| compound | system | method | remark | log10 of the rate constant of crossing the barrier in s⁻¹ (from the adsorbed state, 25 °C) | log10 of the rate constant of crossing the barrier in s⁻¹ (from the adsorbed state, 250 °C) | log10 of the rate constant of crossing the barrier in s⁻¹ (from the adsorbed state, 600 °C) |
|---|---|---|---|---|---|---|
| hydroxylated α-quartz SiO₂(0001) (9.7 geminal silanols/nm²) | etch step (*O)2SiF2 + HCl(g) + H2O(g) → (*O)SiClF2 + *OH + H2O(g) (HCl breaking the Si-O back bond, with H2O as the proton's relay), 1.44 nm² slab model | transition-state theory on HSE06-D3(BJ)//r²SCAN+rVV10 with a CCSD(T) cluster correction | r2SCAN+rVV10 missed its lab check on barriers; a higher saddle may lie on the way; a proton is already shared or passed in the adsorbed state; the saddle covers only a later part of the step; this method's largest rise lies between other states | -18.2 | -5.2 | 1.8 |